Simulation summary

| Compound | Case | Functional | Remark | Segregation energy at the most stable site, relative to a substitutional site in bulk MoSi₂ (negative = favorable segregation) [eV] |
|---|---|---|---|---|
| Mn substitution for Mo at the (103)[010] symmetric tilt GB in C11b-type MoSi₂ | 1 solute atom per 0.99 nm² | RPBE | not checked against measurements | -0.21 |